Computed values

DFT-r2SCAN predicts that the ZrAg/4H-SiC(000-1) interface has an interfacial energy σ of 1.65 J m⁻².
r²SCAN+rVV10 gives Ccce AuSn4(010) on Pnnm FeSe2(010) (remark: this method failed a lab check: work of separation) an ideal work of separation of 0.85 J m⁻².
r²SCAN+rVV10 gives a BN(0001) [P63/mmc]/CsAu(110) [Pm-3m] junction an ideal work of separation of 0.33 J m⁻², a shortest nearest-neighbour distance across the interface of 3.44 Å and an interfacial dipole shift of -0.03 eV.
r²SCAN+rVV10 with HSE06 band edges gives AlInN2(100) [Pmc21] [wurtzite (11-20)] with a PdS2(001) [Pbca] overlayer a valence band discontinuity ΔEv (positive if higher in PdS2) of 0.92 eV and a conduction band discontinuity ΔEc (positive if higher in PdS2) of -0.69 eV.
r²SCAN+rVV10 predicts that a Cr3C2(001) [Pnma]/YMg(110) [Pm-3m] junction has an ideal work of separation of 3.28 J m⁻², a shortest nearest-neighbour distance across the interface of 2.51 Å and a contact potential Vc of 1.03 eV.
r²SCAN with HSE06 band edges gives the Cu2Sb/ZnO(10-10) interface (remark: this method failed its lab check) an n-type barrier height of 0.10 eV and a p-type barrier height of 2.40 eV.
r²SCAN+rVV10 predicts that P63/mmc V2AlC(0001) on P3121 GeO2(10-11) (remark: this method failed a lab check: work of separation) has an ideal work of separation of 3.05 J m⁻².
r²SCAN+rVV10 with HSE06 band edges predicts that LuTaO4(010) [P2/c] with a WSe2(0001) [P63/mmc] overlayer has a valence band discontinuity ΔEv (positive if higher in WSe2) of 3.64 eV and a conduction band discontinuity ΔEc (positive if higher in WSe2) of -0.65 eV.